Relaxed structures from a DFT study of a Ga vacancy near the interface of Al2O3 on Ga-terminated GaAs(001)

They can include metastable forms and reference structures, such as a clean host or a free molecule. Learned potentials proposed many of the starting structures, and made any amorphous part.

A periodic cell (Al56As48Ga55H2O95, net moment 1 μB), relaxed in r2SCAN:
256
Lattice="11.3358 0 0 0 11.3358 0 -0.0466 0.1965 31.2178" pbc="T T T"
Ga 8.679 8.671 0.179
Ga 2.582 8.79 0.246
Ga 8.178 2.707 0.281
O 1.76 4.056 0.26
Ga 0.145 11.22 0.347
Ga 5.808 5.449 0.361
Ga 5.274 0.433 0.501
Ga 2.879 2.87 1.004
As 9.84 4.249 1.398
As 1.286 7.106 1.493
As 7.085 7.22 1.507
As 4.123 10.009 1.721
As 9.917 10.008 1.773
As 1.367 1.289 1.945
As 6.984 1.402 1.889
As 4.398 4.372 2.007
Ga 8.487 5.69 2.939
Ga 11.243 2.92 3.015
Ga 5.627 8.551 3.03
Ga 2.726 5.794 3.069
Ga 11.326 8.479 3.085
Ga 8.46 11.324 3.228
Ga 2.811 11.291 3.328
Ga 5.719 2.868 3.388
As 9.873 1.504 4.525
As 1.366 4.287 4.476
As 9.885 7.066 4.48
As 4.184 7.183 4.498
As 7.16 4.369 4.578
As 1.361 9.865 4.625
As 7.02 9.891 4.571
As 4.24 1.384 4.701
Ga 11.289 0.045 5.937
Ga -0.01 5.696 5.937
Ga 5.63 5.746 5.906
Ga 8.474 8.478 5.946
Ga 2.766 2.873 5.971
Ga 8.497 2.889 5.985
Ga 2.82 8.528 6.047
Ga 5.633 11.242 6.117
As 4.219 4.321 7.323
As 1.382 1.411 7.399
As 7.064 1.454 7.374
As 9.941 4.273 7.369
As 1.412 7.093 7.424
As 7.04 7.103 7.379
As 9.888 9.952 7.354
As 4.263 9.757 7.602
Ga 5.63 2.902 8.736
Ga 8.482 5.672 8.727
Ga 11.302 2.857 8.799
Ga 11.301 8.532 8.791
Ga 2.84 11.336 8.825
Ga 8.463 11.364 8.774
Ga 2.927 5.76 8.864
Ga 5.625 8.154 9.146
As 1.375 4.339 10.132
As 4.191 1.523 10.18
As 9.834 1.475 10.208
As 6.994 4.364 10.155
As 9.806 7.182 10.173
As 7.023 9.97 10.166
As 1.333 10.006 10.301
Ga 5.531 6.2 11.063
Ga 5.626 0.083 11.537
Ga 11.291 5.783 11.492
Ga 8.369 2.906 11.6
Ga 2.774 2.989 11.572
As 2.83 8.51 11.616
Ga 8.437 8.654 11.633
Ga 11.258 0.16 11.711
As 4.203 4.588 12.722
As 9.87 4.366 12.899
As 6.899 7.287 12.936
As 1.368 1.622 13.047
As 4.174 10.098 13.042
As 6.936 1.498 13.07
As 1.257 7.215 13.06
As 9.844 10.041 13.075
Ga 8.417 5.822 14.167
Ga 5.454 3.109 14.26
Ga 2.829 0.256 14.447
Ga 11.245 3.05 14.431
Ga 2.804 5.752 14.358
Ga 5.515 8.618 14.547
Ga 11.25 8.678 14.535
Ga 8.38 11.381 14.494
As 6.972 4.495 15.537
As 9.845 1.545 15.786
As 9.786 7.08 15.787
As 1.569 10.024 15.779
As 4.113 1.767 15.916
As 1.359 4.387 15.906
As 3.973 7.226 15.869
As 7.029 10 16.053
Ga 8.19 2.946 16.863
Ga 0.197 0.246 16.962
Ga 5.596 5.856 17.013
Ga 5.772 0.47 17.179
Ga 0.142 6.021 17.291
Ga 8.175 8.063 17.323
Ga 2.366 2.774 17.57
Ga 2.625 8.617 17.672
O 6.966 1.829 17.858
O 6.642 7.189 17.932
O 0.873 7.724 17.88
H 5.021 4.786 18.008
O 1.277 1.285 18.167
O 8.679 3.74 18.432
O 11.147 10.453 18.413
O 4.295 8.429 18.624
O 4.756 11.288 18.649
O 9.399 8.048 18.84
Al 11.076 8.744 18.794
O 11.239 5.113 18.89
O 2.81 3.926 18.979
O 2.299 10.014 19.205
Al 7.527 2.466 19.476
Al 5.8 7.645 19.522
Al 1.105 11.331 19.539
Al 10.013 3.905 19.65
Al 4.003 9.782 19.773
Al 5.19 0.826 20.078
O 6.372 3.809 20.064
Al 4.37 4.08 20.067
Al 1.368 4.784 20.1
O 4.899 6.085 20.199
O 6.903 0.786 20.292
O 9.123 2.328 20.273
O 0.326 3.2 20.326
O 1.867 6.632 20.262
O 7.326 6.934 20.385
O 6.059 9.337 20.411
Al 8.865 7.718 20.568
O 11.292 8.623 20.572
O 4.336 2.266 20.678
O 9.035 4.933 20.845
Al 7.224 5.222 20.796
O 10.886 11.309 20.761
O 1.845 0.918 20.983
Al 3.45 6.722 21.028
O 3.823 8.473 21.146
O 8.72 9.395 21.105
Al 7.315 10.533 21.184
O 4.27 11.049 21.157
Al 9.726 1.158 21.335
O 3.064 4.682 21.261
Al 0.56 7.102 21.393
O 0.297 5.32 21.632
Al 10.389 9.832 21.583
Al 0.888 2.244 21.65
Al 3.377 1.214 21.811
O 9.871 7.156 22.041
O 8.554 0.275 22.21
Al 5.012 9.295 22.236
Al 9.982 5.28 22.38
O 6.75 5.226 22.515
O 10.758 1.878 22.6
O 2.157 2.76 22.806
O 6.46 10.351 22.826
O 3.536 6.576 22.901
Al 2.968 4.501 23.02
O 1.041 7.702 23.006
O 6.029 7.891 23.017
O 6.664 2.125 23.255
O 9.01 3.87 23.301
Al 5.379 6.205 23.313
O 10.743 9.711 23.314
O 3.976 0.865 23.448
Al 7.22 3.811 23.499
O 4.619 4.389 23.604
O 3.717 9.422 23.592
Al 7.653 0.36 23.746
Al 10.637 7.631 23.819
Al 2.636 7.937 23.79
Al 9.834 2.474 23.993
O 10.629 5.835 24.017
Al 7.133 8.867 24.077
O 1.481 0.701 24.273
Al 5.329 1.627 24.269
Al 0.37 10.68 24.469
Al 3.07 10.908 24.45
Al 1.534 2.584 24.609
O 2.025 4.454 24.555
O 8.241 10.199 24.556
O 8.763 7.817 24.676
O 8.759 1.402 24.831
O 11.153 3.097 24.95
O 1.753 9.696 25.01
O 5.292 6.297 25.068
O 6.416 0.506 25.204
O 6.808 4.218 25.152
Al 4.996 4.464 25.393
Al 10.867 4.816 25.394
O 4.669 2.657 25.51
O 2.32 7.191 25.465
Al 9.468 9.389 25.507
O 11.01 8.176 25.565
O 6.108 8.96 25.613
O 10.602 10.78 25.827
O 3.98 11.401 25.93
Al 2.243 5.469 26.02
Al 1.325 8.468 26.229
O 9.386 5.13 26.328
Al 5.851 7.337 26.338
Al 7.793 1.15 26.416
O 2.023 2.309 26.373
Al 5.642 10.528 26.366
Al 8.96 7.095 26.503
Al 3.701 1.735 26.604
O 3.757 4.872 26.644
Al 7.598 4.569 26.712
O 0.622 5.24 26.736
O 7.335 6.504 26.812
O 7.924 2.78 27.04
O 8.87 8.907 27.1
O 4.624 7.227 27.595
Al 10.542 11.083 27.559
O 6.685 11.483 27.607
O 9.077 0.679 27.801
Al 0.865 2.292 27.777
O 6.054 4.523 27.806
O 2.085 9.01 27.753
O 4.821 9.835 27.838
O 0.704 0.547 28.027
O 10.677 3.155 27.989
O 9.946 6.91 27.997
Al 10.405 5.168 28.104
O 4.349 1.669 28.22
Al 4.514 5.531 28.273
Al 9.016 2.646 28.432
Al 3.743 8.53 28.388
O 11.009 9.691 28.514
O 8.633 4.506 28.754
Al 9.658 8.538 28.773
Al 4.829 11.303 28.774
Al 1.425 10.339 28.929
O 1.866 2.825 29.125
O 3.03 5.375 29.114
Al 7.697 11.438 29.219
Al 6.954 4.834 29.305
O 3.022 11.279 29.299
Al 3.14 1.706 29.544
O 0.106 5.327 29.591
O 8.432 9.823 29.724
Al 1.722 4.56 29.805
O 5.679 5.997 29.763
O 8.293 1.829 29.88
O 3.515 8.471 30.066
O 6.013 11.43 30.083
H 10.784 0.932 30.437
O 9.797 7.704 30.477
O 1.18 10.112 30.715
O 6.918 4.184 30.936
O 3.954 1.943 31.065
Ga 10.868 6.238 31.153

A periodic cell (Al56As48Ga55H2O95, net moment 1 μB), relaxed in r2SCAN:
256
Lattice="11.3358 0 0 0 11.3358 0 -0.0466 0.1965 31.2178" pbc="T T T"
Ga 8.637 8.704 0.171
Ga 8.135 2.743 0.278
O 1.711 4.1 0.252
Ga 5.763 5.504 0.338
Ga 2.54 8.831 0.251
Ga 0.089 11.264 0.331
Ga 5.233 0.478 0.504
Ga 2.829 2.914 0.998
As 9.781 4.303 1.397
As 1.22 7.167 1.495
As 7.022 7.281 1.499
As 4.06 10.069 1.724
As 9.835 10.078 1.765
As 1.296 1.347 1.928
As 6.919 1.472 1.894
As 4.329 4.456 1.979
Ga 8.419 5.755 2.929
Ga 11.18 2.979 3.01
Ga 5.563 8.619 3.029
Ga 2.652 5.861 3.069
Ga 11.25 8.557 3.07
Ga 8.368 0.047 3.244
Ga 2.734 0.022 3.318
Ga 5.653 2.973 3.358
As 9.793 1.575 4.512
As 1.282 4.366 4.478
As 9.793 7.153 4.461
As 4.115 7.253 4.501
As 4.144 1.52 4.646
As 7.087 4.453 4.582
As 1.28 9.934 4.611
As 6.888 9.982 4.602
Ga 11.208 0.123 5.919
Ga 5.548 5.821 5.917
Ga 11.222 5.789 5.919
Ga 8.374 8.553 5.933
Ga 2.689 2.961 5.976
Ga 8.421 2.963 5.979
Ga 2.744 8.604 6.037
Ga 5.464 0.075 6.106
As 9.808 10.009 7.309
As 1.276 1.515 7.37
As 6.982 1.532 7.369
As 4.157 4.388 7.358
As 9.813 4.401 7.364
As 1.299 7.193 7.399
As 6.927 7.204 7.404
As 3.951 10.067 7.591
Ga 8.43 0.102 8.722
Ga 11.203 2.958 8.73
Ga 5.551 2.928 8.781
Ga 2.725 5.778 8.783
Ga 8.387 5.774 8.79
Ga 5.529 8.663 8.825
Ga 11.286 8.72 8.831
Ga 2.323 0.083 9.142
As 9.888 1.458 10.142
As 1.369 4.295 10.147
As 4.148 1.469 10.17
As 7.017 4.305 10.21
As 9.854 7.192 10.153
As 7.067 10.012 10.169
As 4.182 7.163 10.28
Ga 0.371 11.38 11.118
Ga 5.635 0.076 11.539
Ga -0.018 5.761 11.491
Ga 8.452 2.824 11.6
Ga 2.805 2.915 11.585
As 2.697 8.643 11.625
Ga 8.514 8.624 11.604
Ga 5.677 5.761 11.67
As 10.114 10.033 12.824
As 9.948 4.29 12.896
As 1.419 1.457 12.954
As 4.214 4.314 12.967
As 7.073 7.247 13.038
As 4.323 9.951 13.047
As 7.034 1.403 13.071
As 1.415 7.056 13.065
Ga 8.553 5.733 14.231
Ga 2.91 0.133 14.387
Ga -0.004 2.916 14.373
Ga 5.557 2.898 14.395
Ga 0.02 8.617 14.417
Ga 8.59 11.275 14.364
Ga 2.867 5.635 14.482
Ga 5.637 8.541 14.615
As 7.048 4.419 15.556
As 9.923 1.461 15.763
As 9.904 7.047 15.778
As 1.626 9.948 15.754
As 1.387 4.268 15.929
As 4.053 7.164 15.906
As 4.166 1.599 15.955
As 7.196 9.944 16.019
Ga 8.275 2.865 16.862
Ga 0.269 0.17 16.953
Ga 5.679 5.786 17.036
Ga 5.88 0.367 17.187
Ga 0.206 5.962 17.298
Ga 8.261 8.005 17.315
Ga 2.416 2.7 17.587
Ga 2.682 8.574 17.674
O 7.04 1.762 17.86
O 6.717 7.142 17.93
O 0.945 7.667 17.889
H 5.096 4.714 18.028
O 1.326 1.22 18.173
O 8.752 3.674 18.427
O 11.207 10.392 18.412
O 4.354 8.38 18.625
O 4.847 11.208 18.656
O 9.466 7.985 18.843
Al 11.142 8.685 18.798
O 11.289 5.076 18.905
O 2.86 3.876 18.975
O 2.362 9.975 19.199
Al 7.58 2.423 19.478
Al 5.856 7.605 19.518
Al 1.151 11.279 19.544
Al 10.062 3.865 19.662
Al 4.068 9.738 19.769
Al 5.243 0.782 20.075
O 6.425 3.768 20.063
Al 4.414 4.04 20.061
Al 1.414 4.743 20.113
O 4.944 6.049 20.197
O 6.953 0.749 20.299
O 9.162 2.301 20.299
O 0.373 3.16 20.335
O 1.906 6.592 20.273
O 7.369 6.898 20.39
O 6.102 9.295 20.416
Al 8.908 7.681 20.565
O 0.013 8.591 20.577
O 4.38 2.221 20.664
O 9.076 4.903 20.846
Al 7.262 5.187 20.801
O 10.921 11.277 20.761
O 1.884 0.874 20.993
Al 3.493 6.691 21.023
O 3.86 8.441 21.147
O 8.765 9.363 21.093
Al 7.355 10.494 21.191
O 4.316 11.011 21.156
Al 9.758 1.118 21.348
O 3.107 4.642 21.256
Al 0.599 7.065 21.404
O 0.336 5.283 21.648
Al 10.433 9.794 21.578
Al 0.921 2.198 21.661
Al 3.423 1.171 21.8
O 9.91 7.13 22.038
O 8.582 0.24 22.223
Al 5.037 9.268 22.242
Al 10.014 5.253 22.385
O 6.773 5.201 22.516
O 10.787 1.842 22.614
O 2.178 2.742 22.811
O 6.485 10.323 22.829
O 3.557 6.548 22.898
Al 2.988 4.478 23.018
O 1.065 7.677 23.015
O 6.05 7.866 23.03
O 6.681 2.106 23.259
O 9.032 3.849 23.306
Al 5.401 6.179 23.319
O 10.767 9.689 23.315
O 4.001 0.84 23.445
Al 7.24 3.791 23.507
O 4.639 4.369 23.609
O 3.733 9.401 23.593
Al 7.667 0.343 23.751
Al 10.661 7.617 23.822
Al 2.661 7.911 23.79
Al 9.852 2.45 23.996
O 10.642 5.821 24.023
Al 7.146 8.854 24.09
O 1.498 0.691 24.276
Al 5.342 1.614 24.274
Al 0.385 10.671 24.471
Al 3.085 10.892 24.451
Al 1.546 2.577 24.608
O 2.039 4.442 24.551
O 8.253 10.186 24.563
O 8.772 7.804 24.682
O 8.767 1.393 24.838
O 11.162 3.086 24.958
O 1.768 9.69 25.012
O 5.291 6.285 25.074
O 6.426 0.492 25.209
O 6.815 4.214 25.154
Al 5.002 4.452 25.401
Al 10.861 4.803 25.403
O 4.676 2.644 25.513
O 2.33 7.182 25.468
Al 9.484 9.381 25.507
O 11.022 8.173 25.566
O 6.108 8.957 25.621
O 10.611 10.778 25.826
O 3.986 11.395 25.935
Al 2.242 5.459 26.014
Al 1.337 8.464 26.228
O 9.381 5.132 26.332
Al 5.839 7.335 26.341
Al 7.791 1.15 26.419
O 2.024 2.307 26.375
Al 5.644 10.524 26.381
Al 8.948 7.097 26.504
Al 3.699 1.73 26.605
O 3.752 4.861 26.644
Al 7.593 4.569 26.718
O 0.622 5.233 26.735
O 7.325 6.506 26.819
O 7.913 2.782 27.041
O 8.866 8.912 27.095
O 4.599 7.236 27.587
Al 10.532 11.093 27.555
O 6.675 11.493 27.616
O 9.07 0.692 27.804
Al 0.852 2.306 27.771
O 6.038 4.528 27.802
O 2.073 9.019 27.758
O 4.814 9.838 27.856
O 0.692 0.561 28.024
O 10.661 3.167 27.992
O 9.932 6.919 27.998
Al 10.385 5.176 28.105
O 4.333 1.676 28.225
Al 4.494 5.537 28.262
Al 9.001 2.652 28.435
Al 3.728 8.536 28.4
O 10.992 9.704 28.517
O 8.611 4.516 28.75
Al 9.639 8.551 28.771
Al 4.805 11.311 28.786
Al 1.405 10.355 28.93
O 1.845 2.848 29.121
O 3.012 5.393 29.109
Al 7.671 11.458 29.227
Al 6.933 4.86 29.298
O 3.002 11.295 29.306
Al 3.116 1.725 29.542
O 0.079 5.352 29.588
O 5.662 6.033 29.739
O 8.403 9.844 29.715
Al 1.695 4.586 29.794
O 8.262 1.85 29.884
O 3.48 8.493 30.079
O 5.986 11.454 30.097
H 10.738 0.959 30.404
O 9.758 7.73 30.476
O 1.14 10.154 30.718
O 6.879 4.225 30.934
O 3.912 1.984 31.068
Ga 10.834 6.263 31.15

A periodic cell (Al56As48Ga55H2O95, charge +1), relaxed in r2SCAN:
256
Lattice="11.3358 0 0 0 11.3358 0 -0.0466 0.1965 31.2178" pbc="T T T"
Ga 8.634 8.683 0.163
Ga 2.548 8.806 0.244
Ga 8.131 2.726 0.269
O 1.706 4.079 0.262
Ga 5.761 5.485 0.326
Ga 0.099 11.234 0.321
Ga 5.234 0.454 0.506
Ga 2.825 2.888 0.998
As 9.777 4.278 1.403
As 1.221 7.139 1.493
As 7.022 7.252 1.495
As 4.057 10.042 1.734
As 9.855 10.043 1.751
As 1.292 1.319 1.928
As 6.927 1.45 1.894
As 4.333 4.429 1.965
Ga 8.407 5.723 2.929
Ga 11.173 2.941 3.009
Ga 2.65 5.82 3.049
Ga 5.566 8.584 3.018
Ga 11.244 8.515 3.068
Ga 8.404 0.023 3.21
Ga 5.655 2.954 3.347
Ga 2.723 11.331 3.321
As 9.793 1.54 4.537
As 1.285 4.318 4.47
As 9.785 7.112 4.469
As 4.112 7.205 4.485
As 4.157 1.489 4.632
As 7.082 4.42 4.602
As 1.249 9.911 4.619
As 6.952 9.94 4.554
Ga 11.204 5.715 5.896
Ga 5.529 5.784 5.928
Ga 8.378 8.516 5.947
Ga 5.577 0.06 6.001
Ga 11.17 0.068 5.965
Ga 2.687 2.912 5.964
Ga 8.414 2.924 6
Ga 2.734 8.565 5.984
As 1.278 7.135 7.336
As 1.287 1.452 7.392
As 6.982 1.497 7.409
As 4.143 4.327 7.365
As 9.825 4.329 7.395
As 6.924 7.167 7.416
As 4.146 9.983 7.402
As 9.732 9.99 7.406
Ga 2.675 5.72 8.731
Ga 11.186 8.536 8.748
Ga 2.751 0.062 8.818
Ga 5.541 2.89 8.818
Ga 11.197 2.868 8.784
Ga 8.359 5.723 8.78
Ga 5.561 8.633 8.866
Ga 8.292 11.382 8.89
As 1.287 4.316 10.134
As 9.817 1.435 10.231
As 6.965 4.321 10.236
As 4.071 7.151 10.194
As 9.739 7.187 10.182
As 1.304 9.919 10.216
As 4.144 1.457 10.262
As 6.795 10.079 10.418
Ga 2.687 2.92 11.533
Ga 11.212 5.748 11.489
Ga 8.375 2.843 11.64
Ga 5.546 5.774 11.639
Ga 8.382 8.661 11.617
Ga 11.286 0.084 11.682
As 2.82 8.644 11.748
Ga 5.221 11.408 12.072
As 4.145 4.289 12.941
As 9.902 4.289 12.922
As 1.437 1.49 13.046
As 1.293 7.09 12.969
As 6.973 7.251 13.032
As 6.987 1.455 13.139
As 9.884 9.965 13.065
Ga 3.278 0.127 14.115
Ga 8.538 5.773 14.251
Ga -0.005 2.965 14.435
Ga 5.551 2.978 14.434
Ga 2.81 5.686 14.382
Ga 0.067 8.645 14.492
Ga 8.477 11.348 14.493
Ga 5.777 8.422 14.831
As 7.057 4.467 15.588
As 1.813 10.026 15.628
As 9.944 1.48 15.803
As 9.913 7.071 15.794
As 4.167 1.637 15.938
As 1.405 4.333 15.932
As 3.988 7.197 15.859
As 7.172 9.996 16.13
Ga 0.384 0.194 16.886
Ga 8.293 2.897 16.885
Ga 5.681 5.85 17.014
Ga 5.84 0.442 17.228
Ga 0.225 5.997 17.314
Ga 8.286 8.01 17.352
Ga 2.45 2.733 17.58
Ga 2.683 8.657 17.675
O 7.052 1.795 17.865
O 6.712 7.182 17.928
O 0.964 7.712 17.864
H 4.985 4.845 17.975
O 1.362 1.253 18.149
O 11.268 10.408 18.328
O 8.745 3.729 18.437
O 4.357 8.423 18.599
O 4.816 11.276 18.688
Al 11.164 8.719 18.792
O 11.294 5.111 18.91
O 9.485 8.011 18.852
O 2.887 3.891 18.977
O 2.371 10.003 19.188
Al 7.57 2.449 19.49
Al 5.846 7.637 19.527
Al 1.156 11.313 19.523
Al 10.06 3.898 19.667
Al 4.082 9.77 19.773
O 6.405 3.797 20.049
Al 5.233 0.814 20.125
Al 4.409 4.052 20.097
Al 1.413 4.771 20.125
O 4.94 6.068 20.201
O 6.947 0.781 20.305
O 9.158 2.332 20.294
O 0.374 3.184 20.323
O 1.904 6.618 20.273
O 7.367 6.925 20.38
O 6.103 9.332 20.391
Al 8.911 7.696 20.573
O 0.025 8.623 20.569
O 4.374 2.25 20.715
O 10.905 11.292 20.704
O 9.069 4.934 20.845
Al 7.252 5.213 20.796
O 1.876 0.891 20.982
Al 3.49 6.714 21.029
O 3.88 8.459 21.132
O 8.766 9.379 21.087
Al 7.357 10.511 21.187
O 4.305 11.029 21.181
Al 9.757 1.135 21.327
O 3.09 4.663 21.262
Al 0.594 7.089 21.405
Al 0.918 2.219 21.65
O 0.332 5.3 21.644
Al 10.434 9.822 21.569
Al 3.397 1.196 21.833
O 9.921 7.15 22.034
O 8.591 0.251 22.211
Al 5.032 9.29 22.256
Al 10.012 5.266 22.387
O 6.77 5.211 22.511
O 10.789 1.848 22.596
O 2.187 2.737 22.804
O 6.488 10.338 22.822
O 3.559 6.568 22.898
Al 2.988 4.485 23.023
O 1.066 7.689 23.016
O 6.052 7.88 23.023
O 6.684 2.111 23.256
O 9.034 3.854 23.295
Al 5.401 6.192 23.32
O 10.778 9.712 23.301
O 4 0.847 23.464
Al 7.242 3.798 23.501
O 4.638 4.381 23.606
O 3.732 9.408 23.598
Al 7.675 0.347 23.745
Al 10.665 7.625 23.823
Al 2.658 7.921 23.801
Al 9.854 2.453 23.985
O 10.642 5.828 24.021
Al 7.154 8.852 24.091
O 1.501 0.694 24.277
Al 5.351 1.617 24.279
O 2.037 4.441 24.548
Al 0.388 10.674 24.474
Al 3.088 10.897 24.465
Al 1.548 2.573 24.611
O 8.261 10.187 24.553
O 8.776 7.806 24.679
O 8.773 1.395 24.831
O 11.165 3.087 24.946
O 1.771 9.692 25.019
O 6.82 4.218 25.147
O 5.296 6.291 25.073
O 6.434 0.492 25.209
Al 5.007 4.457 25.401
Al 10.864 4.803 25.397
O 4.686 2.649 25.516
O 2.327 7.182 25.47
Al 9.484 9.383 25.51
O 11.024 8.181 25.562
O 6.117 8.957 25.62
O 10.612 10.778 25.827
O 3.993 11.397 25.946
Al 2.242 5.458 26.014
Al 1.337 8.464 26.234
O 9.385 5.128 26.328
Al 5.846 7.336 26.345
Al 7.797 1.149 26.417
O 2.03 2.308 26.377
Al 5.649 10.522 26.381
Al 8.953 7.092 26.503
Al 3.708 1.736 26.61
O 3.752 4.862 26.642
Al 7.598 4.566 26.711
O 0.623 5.229 26.733
O 7.331 6.503 26.819
O 7.92 2.78 27.037
O 8.868 8.907 27.096
O 4.603 7.228 27.588
Al 10.537 11.089 27.557
O 6.675 11.493 27.619
O 9.072 0.684 27.803
Al 0.859 2.299 27.773
O 6.044 4.522 27.795
O 2.081 9.011 27.762
O 4.825 9.83 27.857
O 0.699 0.554 28.025
O 10.668 3.16 27.989
O 9.944 6.913 27.993
Al 10.394 5.169 28.1
O 4.34 1.676 28.231
Al 4.498 5.53 28.26
Al 9.007 2.648 28.432
Al 3.738 8.53 28.402
O 10.997 9.698 28.517
O 8.62 4.509 28.753
Al 9.646 8.543 28.767
Al 4.818 11.308 28.78
Al 1.414 10.347 28.924
O 1.848 2.833 29.13
O 3.027 5.368 29.125
Al 7.677 11.449 29.225
Al 6.94 4.851 29.291
O 3.012 11.282 29.303
Al 3.121 1.711 29.543
O 0.086 5.34 29.59
O 5.673 6.028 29.733
O 8.407 9.833 29.717
Al 1.702 4.57 29.802
O 8.27 1.84 29.882
O 3.497 8.469 30.083
O 5.991 11.442 30.101
H 10.743 0.938 30.406
O 9.758 7.711 30.475
O 1.154 10.132 30.713
O 6.876 4.208 30.926
O 3.909 1.956 31.078
Ga 10.83 6.244 31.145
